{"formula": "Mn₃ZnN", "sg": "#221", "experimental value": "ordered moment = 0.617 μB (cubic, for Mn, 4.2 K, Mn I site)", "xc": "r²SCAN", "density of states within about 0.2 eV of the Fermi level [states/eV per atom]": 0.349, "spin polarisation near the Fermi level [%]": -56.18, "largest spin moment on one atom [μB]": 3.478}
{"formula": "Ta₂Nb₄C₃", "sg": "#8", "xc": "r²SCAN", "density of states within about 0.2 eV of the Fermi level [states/eV per atom]": 0.263}
{"formula": "Au3CuSn4", "sg": "P2/m", "xc": "PBE+D3", "density of states within about 0.2 eV of the Fermi level [states/eV per atom]": 0.340}
{"formula": "Ti₃Sb", "sg": "#223", "xc": "revPBE", "density of states within about 0.2 eV of the Fermi level [states/eV per atom]": 1.707}
{"formula": "Fe₂Pt₃Co₃", "sg": "#99", "xc": "GGA-PBE", "density of states within about 0.2 eV of the Fermi level [states/eV per atom]": 0.770, "spin polarisation near the Fermi level [%]": -43.87, "largest spin moment on one atom [μB]": 2.917}
{"formula": "TiAl", "sg": "#187", "case": "biaxial ε_∥ = -1.6%, (112̄0) plane", "xc": "r²SCAN", "density of states within about 0.2 eV of the Fermi level [states/eV per atom]": 1.138, "mean Fermi velocity [10⁵ m/s]": 3.188, "energy relative to the unstrained cell [meV/atom]": 3.288, "mean in-plane stress, positive in tension [GPa]": -1.732}
{"formula": "Pb₂NbSnO₆", "sg": "#107", "xc": "SCAN", "density of states within about 0.2 eV of the Fermi level [states/eV per atom]": 0.462}
{"formula": "MoReSe₄", "sg": "#8", "case": "uniaxial strain ∥ [100]: -3.6%", "xc": "rev-vdW-DF2", "density of states within about 0.2 eV of the Fermi level [states/eV per atom]": 0.453, "energy relative to the unstrained cell [meV/atom]": 4.357, "uniaxial stress, positive in tension [GPa]": -1.916}
{"formula": "L21 AuAgZn₂", "xc": "BLYP", "density of states within about 0.2 eV of the Fermi level [states/eV per atom]": 0.269, "mean Fermi velocity [10⁵ m/s]": 13.51}
{"formula": "WC", "sg": "#186", "xc": "GGA-PBE", "density of states within about 0.2 eV of the Fermi level [states/eV per atom]": 0.424}
{"formula": "NiW₂", "sg": "#225", "xc": "LDA", "density of states within about 0.2 eV of the Fermi level [states/eV per atom]": 1.234, "mean Fermi velocity [10⁵ m/s]": 3.666}
{"formula": "Ni₃Cu₃Sn₂", "sg": "#25", "xc": "TPSS", "density of states within about 0.2 eV of the Fermi level [states/eV per atom]": 0.534}
{"formula": "FeCoPt₂", "sg": "#119", "xc": "GGA-PBE", "density of states within about 0.2 eV of the Fermi level [states/eV per atom]": 0.898, "mean Fermi velocity [10⁵ m/s]": 2.811, "spin polarisation near the Fermi level [%]": -54.74, "largest spin moment on one atom [μB]": 2.957, "Drude plasma energy (mean over directions) [eV]": 4.951, "Drude plasma energy (in the basal plane) [eV]": 4.812}
{"formula": "PtCu3", "sg": "Pm-3m", "xc": "WC", "density of states within about 0.2 eV of the Fermi level [states/eV per atom]": 0.458}
{"formula": "MgCu3", "sg": "Cmmm", "xc": "GGA-PBE", "density of states within about 0.2 eV of the Fermi level [states/eV per atom]": 0.301, "mean Fermi velocity [10⁵ m/s]": 9.430}
{"formula": "Ag₃Cu₃Bi₂", "sg": "#25", "case": "biaxial ε_∥ = -3%, (001) plane", "xc": "vdW-DF-cx", "density of states within about 0.2 eV of the Fermi level [states/eV per atom]": 0.386, "energy relative to the unstrained cell [meV/atom]": 5.700, "mean in-plane stress, positive in tension [GPa]": -2.130}